Computed values

At the ωB97M-V/SMD//B3LYP-D4 level, the first transition state for cleavage of the Ti–O bond in the TiO2 cluster model Ti(OH)3-OTi(OH)3 by HF2⁻ in aqueous solution (2 further explicit waters, etchant at 1 mol/L, a path on which the metal first binds the new group; at this point: Ti-F forms and H transfer) shows a Ti-O Wiberg bond order (bond to the leaving group) of 0.91, a charge of the central Ti in Knizia's intrinsic atomic orbital scheme of 1.49 e, an IAO atomic charge on the departing O atom of -0.76 e and a WBI(Ti–F, forming) of 0.08.